SnSi$_{5}$C$_{6}$ (P31m, No. 157) | RPBE (remark: doubtful) | conduction-band effective mass: 0.40 m0
Ga$_{4}$In$_{4}$SSe$_{7}$ (P3m1, No. 156), ε$_{biax}$ = -0.75% in the (0001) plane | r2SCAN+D3(BJ) | conduction-band effective mass: 0.17 m0
Li$_{3}$PS$_{2}$Se$_{2}$ (Fmm2, No. 42) | rSCAN | conduction-band effective mass: 0.64 m0
GaPO$_{4}$ (Pnma, No. 62) | rSCAN | conduction-band effective mass: 0.43 m0
trigonal Se (P3121), +2% uniaxial strain along [11-20] | LDA (remark: doubtful: it relaxed to a cell whose proportions differ from the given one's by over 8%) | conduction-band effective mass: 0.06 m0
In$_{2}$MgSiO$_{6}$ (P$\bar{6}$m2, No. 187) | LDA | conduction-band effective mass: 0.19 m0
K$_{2}$SbNbO$_{6}$ (Fm$\bar{3}$m, No. 225) | r2SCAN | conduction-band effective mass: 0.34 m0
In$_{3}$Sc$_{4}$N$_{7}$ (C2/m, No. 12), uniaxial strain ∥ [010]: +2% | r2SCAN | conduction-band effective mass: 0.85 m0
ordered W$_{0.5}$Mo$_{0.5}$O$_{3}$ (P2$_{1}$, No. 4) | PBEsol (remark: doubtful: this method may have relaxed the cell to another structure than the given one) | conduction-band effective mass: 0.47 m0
KCrP2O7 (C2), on the lattice of KCrAs2O7 | PBEsol (remark: doubtful) | conduction-band effective mass: 2.44 m0
Sn7ZnO8 (Pmm2), -1.5% biaxial strain in the (001) plane, other dimensions held | PBE+D3(BJ) | conduction-band effective mass: 0.36 m0
Sn$_{2}$SbPCl$_{2}$, two-dimensional (2D) nanosheet, lattice parameters set to Sn$_{2}$AsPCl$_{2}$ values | r2SCAN (remark: doubtful) | conduction-band effective mass: 0.32 m0